When an O atom (bonded to 1 In, 1 Ga and 1 Zn; 3.81 Å from the defect) at an O vacancy (charge 0; the missing O was bonded to 3 In; nearest metals In at 1.9 Å, In at 2.0 Å, In at 3.0 Å, Zn at 3.3 Å and In at 3.6 Å) in low-density a-InGaZnO4 (ρ = 4.75 g/cm³) is calculated with LAK on r2SCAN geometries (remark: such values missed their lab check; a learned potential made the glass), the nuclear quadrupole coupling constant C_Q of ¹⁷O is 4.51 MHz.